AgAl2CoCu in Cmcm
functional: DFT (r2SCAN)
net magnetic moment μ: 0.38 Bohr magnetons per atom